Computed values

Task: estimate the HSE06 + spin-orbit coupling result for SrB2C2 in I4/mcm.
Answer: thermoelectric power of the undoped crystal parallel to the a axis at 600 K 155 μV K⁻¹, thermoelectric power of the undoped crystal parallel to the a axis at 900 K 87 μV K⁻¹, undoped thermopower at 600 K with ∇T along c -41 μV K⁻¹ and undoped thermopower at 900 K with ∇T along c -94 μV K⁻¹

Task: estimate the HSE06 + spin-orbit coupling result for GeSi2As3 in C2/m.
Answer: intrinsic S(600 K) along the σ_max axis 11 μV K⁻¹

Q: What does r²SCAN + spin-orbit coupling give for BaAgP in P63/mmc (remark: The undoped crystal's own electrons and holes change the coefficient by 10 μV/K or more up to 10¹⁸ per cm³ at 600 K and up to 10¹⁹ at 900 K, and the second set's often at heavier doping and lower temperature too. Those values hang on the gap, and on giving electrons and holes the same relaxation time. r2SCAN usually makes a gap too narrow. HSE06 gives these bands a gap of 0.74 eV)?
A: The undoped thermopower at room temperature with ∇T along c is -95 μV K⁻¹ and the undoped thermopower at 900 K with ∇T along c is -21 μV K⁻¹.

Task: estimate the HSE06 + spin-orbit coupling result for BiSeI in Pnma.
Answer: intrinsic b-axis thermopower at 600 K -688 μV K⁻¹ and undoped thermopower at 900 K with ∇T along c -39 μV K⁻¹

Task: estimate the r²SCAN + spin-orbit coupling result for BaCu2S2 in Pnma.
Answer: Seebeck coefficient S of the undoped material at 600 K -215 μV K⁻¹

Q: What does r²SCAN + spin-orbit coupling give for Sr2Ca2Bi2Se in I4/mmm (remark: The undoped crystal's own electrons and holes change the coefficient by 10 μV/K or more up to 10¹⁸ per cm³ at 900 K, and the second set's often at heavier doping and lower temperature too. Those values hang on the gap, and on giving electrons and holes the same relaxation time. r2SCAN usually makes a gap too narrow. HSE06 gives these bands a gap of 0.48 eV)?
A: The Seebeck coefficient S of the undoped material at 900 K is -27 μV K⁻¹.

Task: estimate the r²SCAN + spin-orbit coupling result for BaIrIn4 in Pmma (remark: The undoped crystal's own electrons and holes change the coefficient by 10 μV/K or more up to 10²⁰ per cm³ at 300 K, up to 10²¹ at 600 K and up to 10²¹ at 900 K, and the second set's often at heavier doping and lower temperature too. Those values hang on the overlap, and on giving electrons and holes the same relaxation time. HSE06 gives these bands no gap).
Answer: undoped thermopower at room temperature with ∇T along c 5 μV K⁻¹

Q: What does HSE06 + spin-orbit coupling give for SrCa2SbN in P4/mmm?
A: The thermoelectric power of the undoped crystal parallel to the a axis at 600 K is 6 μV K⁻¹.